DFT results

The Ag$_{\mathrm{Zn}}$–Sn$_{\mathrm{Zn}}$ center in wurtzite zinc oxide (P6$_3$mc, #186) (charge +2, spin 1/2, about C1 symmetry, nucleus: Zn with 4 O at 1.94 to 2.00 Å, 3.05 Å from the atom with the most spin) was studied in r²SCAN on HSE06 geometries (remark: the sign means little, as η is near 1), where its eQV_zz/h (⁶⁷Zn) equals -6.46 MHz.
The C$_{\mathrm{Al}}$–Zn$_{\mathrm{Al}}$ center in sapphire (aluminum oxide) (charge +2, spin 1, about C1 symmetry, nucleus: Zn with 5 O at 1.92 to 2.12 Å, part of the defect, 1.96 Å from the atom with the most spin) was studied in r²SCAN on HSE06 geometries (remark: the sign means little, as η is near 1), where its eQV_zz/h (⁶⁷Zn) equals -18.0 MHz.